Simulation summary

- La2Pd2In3 in C2/m: DFT-r2SCAN avg. Bader charge (La) 1.37 e, avg. Bader charge (Pd) -1.08 e, avg. Bader charge (In) -0.19 e
- Sc-Ag-Zn compound Sc3Ag2Zn4 in C2/m: DFT-r2SCAN avg. Bader charge (Sc) 1.54 e, avg. Bader charge (Ag) -1.13 e, avg. Bader charge (Zn) -0.59 e
- C8H16Cl2S2Se in C2/c: r²SCAN+rVV10 avg. Bader charge (C) -0.05 e, avg. Bader charge (H) 0.05 e, avg. Bader charge (Se) 0.46 e, avg. Bader charge (S) 0.07 e, avg. Bader charge (Cl) -0.54 e
- Pd-Cu-Ga compound Pd4CuGa in Cmmm: DFT-r2SCAN avg. Bader charge (Pd) -0.24 e, avg. Bader charge (Cu) 0.26 e, avg. Bader charge (Ga) 0.71 e
- AcCH in C2/m: DFT-r2SCAN avg. Bader charge (Ac) 1.85 e, avg. Bader charge (C) -1.06 e, avg. Bader charge (H) -0.79 e
- Cs2NaAl3F12 in R-3m: DFT-r2SCAN avg. Bader charge (Cs) 0.94 e, avg. Bader charge (Na) 0.91 e, avg. Bader charge (Al) 2.64 e, avg. Bader charge (F) -0.89 e
- KIn2CrCl6 (potassium indium chromium chloride) in P21/c: r²SCAN+U+rVV10 avg. Bader charge (K) 0.86 e, avg. Bader charge (In) 0.80 e, avg. Bader charge (Cr) 1.67 e, avg. Bader charge (Cl) -0.69 e
- SrLaCrSnO6 in Pc: r²SCAN+U avg. Bader charge (Sr) 1.62 e, avg. Bader charge (La) 2.16 e, avg. Bader charge (Cr) 1.89 e, avg. Bader charge (Sn) 2.55 e, avg. Bader charge (O) -1.37 e
- Y-Ni-Zn compound Y2NiZn3 in Pmm2: DFT-r2SCAN avg. Bader charge (Y) 1.65 e, avg. Bader charge (Ni) -1.08 e, avg. Bader charge (Zn) -0.74 e
- Co-Ir compound Co3Ir in Pm-3m: DFT-r2SCAN avg. Bader charge (Co) 0.29 e, avg. Bader charge (Ir) -0.86 e
- Sc4Hf3ZrN8 (scandium hafnium zirconium nitride) in R-3m: DFT-r2SCAN avg. Bader charge (Sc) 1.78 e, avg. Bader charge (Hf) 2.16 e, avg. Bader charge (Zr) 2.06 e, avg. Bader charge (N) -1.96 e
- K3Bi2PuTe6 in C2/m: r²SCAN+rVV10 avg. Bader charge (K) 0.79 e, avg. Bader charge (Bi) 0.91 e, avg. Bader charge (Pu) 1.62 e, avg. Bader charge (Te) -0.97 e
- TiTaGe2Sb2 in P4mm: DFT-r2SCAN avg. Bader charge (Ti) 1.29 e, avg. Bader charge (Ta) 1.05 e, avg. Bader charge (Ge) -0.52 e, avg. Bader charge (Sb) -0.65 e
- BaAc2MnS5 (barium actinium manganese sulfide) in I4/mcm: r²SCAN+rVV10 avg. Bader charge (Ba) 1.54 e, avg. Bader charge (Mn) 1.16 e, avg. Bader charge (Ac) 2.04 e, avg. Bader charge (S) -1.36 e
- Ba-Cu-Au compound Ba6CuAu3 in P21/m: DFT-r2SCAN avg. Bader charge (Ba) 0.95 e, avg. Bader charge (Cu) -1.16 e, avg. Bader charge (Au) -1.51 e
- C7H16ClNO4 in P21: r²SCAN+rVV10 avg. Bader charge (C) 0.38 e, avg. Bader charge (H) 0.25 e, avg. Bader charge (O) -1.19 e, avg. Bader charge (N) -1.12 e, avg. Bader charge (Cl) -0.75 e
- Ag3Au4Sn in I4/mmm: DFT-r2SCAN avg. Bader charge (Ag) 0.20 e, avg. Bader charge (Au) -0.34 e, avg. Bader charge (Sn) 0.75 e
- KTl2RuBr8 in P2/m: r²SCAN+rVV10 avg. Bader charge (K) 0.84 e, avg. Bader charge (Tl) 0.86 e, avg. Bader charge (Ru) 0.89 e, avg. Bader charge (Br) -0.43 e
- FeGa2VO6 (iron gallium vanadium oxide) in C2/c: r²SCAN+U avg. Bader charge (Fe) 1.50 e, avg. Bader charge (Ga) 1.94 e, avg. Bader charge (V) 2.25 e, avg. Bader charge (O) -1.27 e
- K2BeO2 in P21/c: DFT-r2SCAN avg. Bader charge (K) 0.82 e, avg. Bader charge (Be) 1.72 e, avg. Bader charge (O) -1.68 e
- Sr6SbS4 in Cmcm: r²SCAN+rVV10 avg. Bader charge (Sr) 1.43 e, avg. Bader charge (Sb) -2.06 e, avg. Bader charge (S) -1.55 e
- Fe-Ni-Pd compound FeNi2Pd9 in P4/mmm: DFT-r2SCAN avg. Bader charge (Fe) 0.86 e, avg. Bader charge (Ni) 0.35 e, avg. Bader charge (Pd) -0.17 e
- TaMnRuAl in P4mm: DFT-r2SCAN avg. Bader charge (Ta) 0.91 e, avg. Bader charge (Mn) -0.48 e, avg. Bader charge (Ru) -1.79 e, avg. Bader charge (Al) 1.36 e
- C8H12Cl6N4O2Re in P21/c: r²SCAN+rVV10 avg. Bader charge (Re) 1.84 e, avg. Bader charge (C) 0.59 e, avg. Bader charge (O) -1.21 e, avg. Bader charge (N) -1.31 e, avg. Bader charge (H) 0.38 e, avg. Bader charge (Cl) -0.58 e
- KLiSnBr6 (potassium lithium tin bromide) in P-31c: r²SCAN+rVV10 avg. Bader charge (K) 0.85 e, avg. Bader charge (Li) 0.91 e, avg. Bader charge (Sn) 1.82 e, avg. Bader charge (Br) -0.60 e
- Co-Ag-Zn compound CoAg3Zn4 in P4/mmm: DFT-r2SCAN avg. Bader charge (Co) -0.11 e, avg. Bader charge (Ag) -0.27 e, avg. Bader charge (Zn) 0.23 e
- RuIrPdPt in P4mm: DFT-r2SCAN avg. Bader charge (Ru) 0.38 e, avg. Bader charge (Ir) -0.13 e, avg. Bader charge (Pd) 0.03 e, avg. Bader charge (Pt) -0.28 e
- Ga-Al compound Ga7Al5 in C2/m: DFT-r2SCAN avg. Bader charge (Ga) -0.34 e, avg. Bader charge (Al) 0.48 e
- BaLa4Cr4TiO15 in C2/c: r²SCAN+U avg. Bader charge (Ba) 1.55 e, avg. Bader charge (La) 2.15 e, avg. Bader charge (Cr) 1.86 e, avg. Bader charge (Ti) 2.35 e, avg. Bader charge (O) -1.33 e
- La2PdS3 in C2/c: r²SCAN+rVV10 avg. Bader charge (La) 1.89 e, avg. Bader charge (Pd) -0.22 e, avg. Bader charge (S) -1.19 e
- Fe-Pt-Zn compound FePt6Zn in P4/mmm: DFT-r2SCAN avg. Bader charge (Fe) 1.06 e, avg. Bader charge (Pt) -0.31 e, avg. Bader charge (Zn) 0.80 e
- Al7Se10 in R32: r²SCAN+rVV10 avg. Bader charge (Al) 2.17 e, avg. Bader charge (Se) -1.48 e